Computed values

Task: estimate the harmonic transition-state theory on rev-vdW-DF2 result for the reaction AlH3(N(CH3)3)* → AlH2(N(CH3)3)* + H* on Mo(110) precovered with 5.3 Br per nm² (A = 1.12 nm²) (remark: this method missed its lab check on clean surfaces' barriers; the layer rearranges into a higher form than its reference, and a lower one may exist; may be too fast, as any rise to the separated fragments isn't counted).
Answer: common logarithm of the reaction probability per surface collision from the gas phase at 300 °C, layer blocking not included 0.0

Task: estimate the harmonic transition-state theory on r²SCAN+rVV10//rev-vdW-DF2 result for the reaction Ru(cymene)(chd)* → Ru(cyclo[CH2CHCHCHCHCH])(cymene)* + H* on Ru(0001) precovered with 3.8 NH per nm² (1.59 nm² cell, chd: 1,3-cyclohexadiene, cymene: p-cymene) (remark: the same calculation in rev-vdW-DF2 missed its lab check on clean surfaces' barriers; any barrier to entering the layer is left out; may be too fast, as any rise to the separated fragments isn't counted).
Answer: common logarithm of the reaction probability per surface collision from the gas phase at 300 °C, layer blocking not included -0.1

Task: estimate the harmonic transition-state theory on optB88-vdW//rev-vdW-DF2 result for the reaction chd* → cyclo[CH2CHCHCHCHCH]* + H* on Ir(111) precovered with 11.6 F per nm² (1.03 nm² cell, chd: 1,3-cyclohexadiene) (remark: the same calculation in rev-vdW-DF2 missed its lab check on clean surfaces' barriers; any barrier to entering the layer is left out; may be too fast, as any rise to the separated fragments isn't counted).
Answer: common logarithm of the reaction probability per surface collision from the gas phase at 300 °C, layer blocking not included 0.0

Q: What does harmonic transition-state theory on RPBE//rev-vdW-DF2 give for the reaction Si3H8* → SiH3SiHSiH3* + H* on Si-terminated tetragonal MoSi2(112) precovered with 16.9 Si per nm² (1.24 nm² cell) (remark: the layer has a lower arrangement that the search missed; the surface itself rearranges; counts from the reactant's rearranged layer)?
A: The reactive sticking coefficient at 300 °C (log10) is -13.4.

Task: estimate the harmonic transition-state theory on optB88-vdW//rev-vdW-DF2 result for the reaction N2H4* → NH2NH* + H* on Rh(111) precovered with 1.9 acac per nm² (1.57 nm² cell, acac: acetylacetonate) (remark: the same calculation in rev-vdW-DF2 missed its lab check on clean surfaces' barriers; the barrier may be too high, as the path starts above the reactants' lowest state; any barrier to entering the layer is left out).
Answer: common logarithm of the reaction probability per surface collision from the gas phase at 300 °C, layer blocking not included 0.0

Task: estimate the harmonic transition-state theory on RPBE//rev-vdW-DF2 result for TiCl4(ads) → TiCl3(ads) + Cl(ads) on TiSi2(111) (C54 phase, Si termination, Si precoverage 8.8 nm⁻²) (A = 1.36 nm²) (remark: may be too fast, as any rise to the separated fragments isn't counted).
Answer: reactive sticking coefficient at 300 °C (log10) -12.6

Task: estimate the harmonic transition-state theory on optB88-vdW//rev-vdW-DF2 result for the dissociation of Al(C2H5)3* into Al(C2H5)2* and C2H5* on the Al/Sc-terminated Al3Sc(111) surface precovered with 10.3 Sc atoms per nm² (A = 1.16 nm²) (remark: the same calculation in rev-vdW-DF2 missed its lab check on clean surfaces' barriers; the saddle has no imaginary mode on a rigid slab; the surface itself rearranges; the program warned about an electronic state; may be too fast, as any rise to the separated fragments isn't counted).
Answer: reactive sticking coefficient at 300 °C (log10) 0.0

Q: What does harmonic transition-state theory on r²SCAN+rVV10//rev-vdW-DF2 give for the reaction Cu(acac)2* → Cu(CH3C(O)CHC(CH2)O)(acac)* + H* on Al-terminated θ-CuAl2(001) precovered with 1.6 acac per nm² (1.83 nm² cell, acac: acetylacetonate) (remark: the same calculation in rev-vdW-DF2 missed its lab check on clean surfaces' barriers; the surface itself rearranges; the layer rearranges into a higher form than its reference, and a lower one may exist; may be too fast, as any rise to the separated fragments isn't counted)?
A: The common logarithm of the reaction probability per surface collision from the gas phase at 300 °C, layer blocking not included is 0.0.

Q: What does harmonic transition-state theory on RPBE//rev-vdW-DF2 give for the surface dissociation step AlH(CH3)F* + * → AlH(CH3)* + F* on Al/Ir-terminated IrAl(110) (remark: the saddle has no imaginary mode on a rigid slab)?
A: The reactive sticking coefficient at 300 °C (log10) is 0.0.

Q: What does harmonic transition-state theory on r²SCAN+rVV10//rev-vdW-DF2 give for the reaction Co(acac)2* → Co(CH3C(O)CHC(CH2)O)(acac)* + H* on Al/Co-terminated CoAl(110) (acac: acetylacetonate) (remark: the same calculation in rev-vdW-DF2 missed its lab check on barriers; may be bound too weakly, as this method favours another spin; the slab's lower magnetic state isn't used)?
A: The reactive sticking coefficient at 300 °C (log10) is 0.0.